We ran r2SCAN on zinc at the aluminum position (Zn$_{\mathrm{Al}}$) in B2 nickel monoaluminide (with 6.25% zinc) and found that its unit-cell edge length a is 2.861 Å, its mean dopant-site bond length (CN = 8) is 2.499 Å and its relative change in mean atomic volume is 0.016 %.